Simulation summary

crystal & symmetry & observed & functional & result \\
\hline
LaGa$_{3}$O$_{6}$ & Pnma, #62 & - & r²SCAN & ΔE$_{f}$ -2.4 eV per atom \\
HgSnS & P21/m & - & r2SCAN+rVV10 & mass per unit volume 7.08 g/cm^3; energy relative to competing phases 91 meV/atom; E$_{coh}$ 2.66 eV per atom; density of states at the Fermi energy 0.03 per eV per atom \\
FeScAlCrTe$_{6}$ & P2$_{1}$, #4 & - & r2SCAN+rVV10 & mass per unit volume 5.23 g/cm^3; energy relative to competing phases 41 meV/atom; E$_{coh}$ 3.76 eV per atom \\
Cr$_{2}$In$_{2}$C & P-3m1, #164 & - & r²SCAN & ΔE$_{f}$ 0.1 eV per atom \\
NiIr$_{2}$O$_{5}$ & C2/c, #15 & - & r2SCAN+U & mass per unit volume 10.11 g/cm^3; energy relative to competing phases 166 meV/atom; density of states at the Fermi energy 0.18 per eV per atom \\
Y$_{2}$Zn$_{2}$Se$_{5}$ & C2/m, #12 & - & r2SCAN+rVV10 & calculated energy band gap 1.4 eV \\
CuZn & P2$_{1}$3, #198 & CuZn (Pm-3m): shear modulus 36.9 GPa (298 K, Hill average of single-crystal elastic constants, ultrasonic); CuZn (bcc): Young's modulus 98.067 GPa (polycrystal) & r²SCAN & G 7 GPa; tensile modulus 20 GPa \\
Na$_{2}$AlO(BO$_{3}$) & P2$_{1}$/c, #14 & - & r²SCAN & mean atomic volume 12 Å³ per atom \\